DFT results

pristine monoclinic HfO₂(001), F atom (bonded to S; one of 5 alike) of intact adsorbed SF6, surface concentration Γ = 0.95 nm⁻² by HSE06 ΔSCF on r²SCAN+rVV10 geometries (remark: not checked against measurements; the surface is metastable, as it has a lower form; less sure, as electrons probably drifted into a level that the hole pulls down) -> ΔBE(F 1s) vs. F bonded to S in SF₆(g) -0.25 eV
Ru(0001) surface with a 1/4 ML p(2×2) oxygen adlayer in hcp hollow sites, F atom (bonded to Ta; one of 4 alike) of intact adsorbed TaF5, surface concentration Γ = 0.99 nm⁻² by r²SCAN ΔSCF on r²SCAN+rVV10 geometries (remark: not checked against measurements) -> ΔE_B(F 1s) + Φ(adsorbate-free surface), relative to the average over 5 F bonded to Ta in gaseous TaF₅ -3.33 eV, initial-state part of the F 1s shift (relative to F bonded to Ta in gaseous TaF5, a mean over 5 such atoms, after adding the adsorbate-free surface's work function) -0.99 eV, final-state (screening) part of the F 1s shift (relative to F bonded to Ta in gaseous TaF5, a mean over 5 such atoms, after adding the adsorbate-free surface's work function) -2.34 eV